DFT results

## Pd1 Ru1 Y2 Zn1 [Imm2]
PET-OMat-S (machine-learned potential) results
K0: 96 GPa

## Ag2 Ba1 Hf1 Se4 [I222]
DFT (r2SCAN) results
average high-frequency dielectric constant: 6.523
static refractive index n(0) averaged over directions: 2.554

## Ca2GaSbO6 [C2/m]
SevenNet-0+D3(BJ) (machine-learned potential) results
lowest zone-center optical phonon frequency (negative if imaginary): 91.00 cm⁻¹

## Hf4 Ru1 [I4/m], at 6 GPa
DFT (LDA) results
computed band gap: 0.00 eV

## Al1 H4 Na1 [Cmcm]
DFT-PBEsol results
highest Γ-point phonon frequency of the simulation cell: 1804 cm⁻¹

## GaAlAsSb [Pmm2], -0.8% biaxial strain in the (001) plane
MACE-MPA-0 (machine-learned potential) results
E_strain: 0.778 meV atom⁻¹
mean in-plane stress (negative in compression): -0.588 GPa

## Cs1 Lu1 Se2 [P6_3/mmc]
DFT-PBEsol results
E_f: -1.69 eV/atom

## HfZrNiS4 [Cm]
AM05+U results
cell volume per atom: 18.2 Å³/atom

## Ga1 Ge1 K1 S1 Se3 [P1]
DFT-PBEsol results
hole effective mass (harmonic mean over directions): 1.749 mₑ
polycrystalline shear modulus in the Voigt-Reuss-Hill approximation: 10.61 GPa
Young's modulus (Voigt–Reuss–Hill average): 26.85 GPa
highest Γ-point phonon frequency of the simulation cell: 365.6 cm⁻¹
formation energy referenced to the I-4 phases of KGaGeS4 and KGaGeSe4: 2.001 meV atom⁻¹
Poisson's ratio (Voigt–Reuss–Hill average): 0.266

## Ag2 Hg1 S4 Sn1 [I-42m], +0.5% uniaxial strain along [001]
DFT-PBEsol results
remark: without LO-TO splitting
highest optical phonon frequency at Γ: 327 cm⁻¹

## Fe1 Ga1 Si1 [F-43m], on the lattice of FeGaGe
DFT-PBEsol results
remark: without LO-TO splitting
highest optical phonon frequency at Γ: 252 cm⁻¹

## Ca1 Cu3 Sc2 [P4/mmm]
HSE12s results
K0: 61 GPa